Calculated properties

reduced-density amorphous InGaZnO4 (ρ = 4.75 g cm⁻³), Ga atom (bonded to 4 O; 3.03 Å from the defect) at interstitial H (charge -1; as a hydroxyl; nearest metals Ga at 2.4 Å, In at 2.5 Å, In at 2.6 Å, In at 2.8 Å and Ga at 3.0 Å); r2SCAN (remark: not checked against measurements; a learned potential made the glass; it may ionize in a larger cell; metals trap two of the electrons, and in HSE06 such forms are almost never as stable as charge +1; without the cell's charged background, about 0.2 eV higher per unit of positive charge; with the core hole its sign may differ); initial-state Ga 1s core-level shift (CLS) from the mean Ga binding energy in the defect-free film 0.02 eV; initial-state gallium 1s core-electron binding energy minus that of the same atom without the defect -0.09 eV